First-principles data

According to LDA, HfTiSn2 [P4/mmm] has an average volume per atom of 19.7 Å^3/atom.
At the LDA level, Sc$_{2}$IrCu [Fm$\bar{3}$m] shows an average volume per atom of 15.7 Å^3/atom.
At the PBEsol level, TaWRu$_{4}$Pt$_{2}$ [I4/mmm] shows a heat of formation of -0.33 eV per atom.
According to EAM (force field), Fe$_{2}$Pd$_{2}$Al [R$\bar{3}$m] has a K$_{0}$ of 136 GPa.